Simulation summary

PBEsol predicts that Mg2CdZnS4 [Cm] has a lattice parameter a of 14.62 Å, a unit cell dimension b of 3.978 Å, a length of lattice vector c of 6.924 Å, a crystallographic density Dx of 3.315 g cm⁻³, a mean nearest-neighbour distance of 2.393 Å and an angle between the a and c axes of the conventional cell of 118.0 deg. PBEsol gives RhCo3 [R-3m] a crystallographic density Dx of 10.16 g cm⁻³, a mean nearest-neighbour distance of 2.464 Å, a lattice parameter a of 2.547 Å and a mean bond length between the Rh site and its 12 nearest neighbours of 2.566 Å. PBE predicts that LiCaMg2 [P4/mmm] ((001) biaxial strain, ε = +3.6%) has a lattice parameter a of 3.745 Å, a length of lattice vector c of 7.685 Å, a crystallographic density Dx of 1.473 g cm⁻³, a mean nearest-neighbour distance of 3.187 Å, a shortest center-to-vertex distance in the Ca coordination polyhedron of 3.474 Å and a longest Ca–neighbour distance in the first coordination sphere of 3.843 Å. PBEsol gives Pb2CGe [R3m] a ΔEf of 1.01 eV atom⁻¹. PBE predicts that delafossite copper indium oxide ((0001) biaxial strain, ε = +0.75%) has a (0001) out-of-plane strain of -0.458 %. BLYP predicts that Cu2InGaO4 [Pnnm] ((100) biaxial strain, ε = -1%) has a strain energy per atom of 2.143 meV/atom and an average in-plane stress (σxx + σyy)/2 (tensile > 0) of -2.596 GPa. PET-OMat-S (machine-learned potential) gives Ta2CS [Amm2] a ΔEf of -0.27 eV atom⁻¹. PET-OMat-S (machine-learned potential) gives TaNb2N3 [P-6m2] an average volume per atom of 11.1 Å3/atom.